Calculated properties

According to HSE06-D3(BJ)//r2SCAN+rVV10, the reaction O-H* + HfCl4 → O-HfCl3* + HCl at a full inhibitor layer of trimethoxy(propyl)silane (bound by Si(nPr)(OMe)3 + H* → SiC5H13O2* + CH4O; 2.0 per nm²), less one molecule per cell, on amorphous TiO2 surface bearing 4.1 OH groups per nm² (cell footprint 1.46 nm²) (remark: not checked against measurements; an unconfirmed saddle; one patch of a glass that a learned potential made) has an apparent activation energy relative to the separated reactants of -1.37 eV, an activation barrier relative to the adsorbed state of 0.72 eV and a transition-state destabilization by the inhibitor (positive if raised), inhibited minus uninhibited surface at their respective best sites of 0.30 eV.